When interstitial H (charge 0; as H on metal; nearest metals Zn at 1.8 Å, In at 2.0 Å, Zn at 3.1 Å, In at 3.1 Å and Zn at 3.1 Å) in amorphous multicomponent oxide with In, Ga and Zn cations in a mole ratio of 4:2:3 is calculated with hybrid DFT (HSE06) (remark: not checked against measurements; a learned potential made the glass; the structure isn't a minimum in HSE06), the negative-U indicator E(q) − [E(q+1) + E(q−1)]/2, positive if this form is never stable, counting only the hydride at -1 is 2.31 eV. When interstitial H (charge 0; as a hydroxyl; nearest metals Ga at 2.1 Å, Ga at 2.4 Å, In at 2.7 Å, Ga at 2.7 Å and Ga at 3.3 Å) in indium gallium oxide (amorphous, 1 In per 5 Ga) is calculated with hybrid DFT (HSE06) (remark: not checked against measurements; a learned potential made the glass), the negative-U indicator E(q) − [E(q+1) + E(q−1)]/2, positive if this form is never stable, counting only the hydride at -1 is 0.74 eV. When an O vacancy holding one H (charge 0; as H on metal; the missing O was bonded to 3 In; nearest metals In at 2.3 Å, In at 2.3 Å, In at 3.0 Å, Zn at 3.2 Å and Ga at 3.2 Å) in InGaZnO4 in a low-density amorphous state at 4.75 g/cm³ is calculated with hybrid DFT (HSE06) (remark: not checked against measurements; a learned potential made the glass; a separate and much higher structure than the next lower charge's), the energy above the average of the two neighbouring charge states (positive values indicate a form that is never stable) is 1.01 eV. When interstitial H (charge 0; as H on metal; nearest metals Zn at 1.8 Å, In at 2.0 Å, Zn at 2.8 Å, Zn at 2.9 Å and Zn at 3.0 Å) in amorphous In-Zn oxide (In:Zn = 1:5) is calculated with hybrid DFT (HSE06) (remark: not checked against measurements; a learned potential made the glass; the structure isn't a minimum in HSE06), the negative-U indicator E(q) − [E(q+1) + E(q−1)]/2, positive if this form is never stable, counting only the hydride at -1 is 1.98 eV. When interstitial H (charge 0; as H on metal; nearest metals Ga at 2.0 Å, Ga at 2.4 Å, Ga at 2.9 Å, Ga at 3.0 Å and Ga at 3.0 Å) in amorphous Ga-Zn oxide (Ga:Zn = 5:1) is calculated with hybrid DFT (HSE06) (remark: not checked against measurements; a learned potential made the glass), the negative-U indicator E(q) − [E(q+1) + E(q−1)]/2, positive if this form is never stable, counting only the hydride at -1 is 1.94 eV. When an O vacancy holding one H (charge 0; as H on metal; the missing O was bonded to 1 In and 2 Ga; nearest metals Ga at 1.7 Å, Ga at 1.9 Å, Ga at 3.0 Å, Ga at 3.2 Å and In at 3.3 Å) in indium gallium oxide (amorphous, 1 In per 2 Ga) is calculated with hybrid DFT (HSE06) (remark: not checked against measurements; a learned potential made the glass; it may ionize in a larger cell), the energy above the average of the two neighbouring charge states (positive values indicate a form that is never stable) is 0.72 eV. We ran hybrid DFT (HSE06) on an O vacancy holding one H (charge 0; as H on metal; the missing O was bonded to 2 In and 2 Zn; nearest metals In at 2.0 Å, Zn at 2.1 Å, Zn at 2.3 Å, In at 2.6 Å and Zn at 2.7 Å) in amorphous In-Zn oxide (In:Zn = 1:3) (remark: not checked against measurements; a learned potential made the glass; it may ionize in a larger cell) and found that its energy above the average of the two neighbouring charge states (positive values indicate a form that is never stable) is 0.94 eV. When an O vacancy holding one H (charge 0; as H on metal; the missing O was bonded to 2 Ga and 1 Zn; nearest metals Ga at 1.9 Å, Ga at 2.0 Å, Zn at 3.4 Å, Ga at 3.7 Å and Ga at 3.7 Å) in gallium zinc oxide (amorphous, 1 Ga per 1 Zn) is calculated with hybrid DFT (HSE06) (remark: not checked against measurements; a learned potential made the glass), the energy above the average of the two neighbouring charge states (positive values indicate a form that is never stable) is 0.49 eV.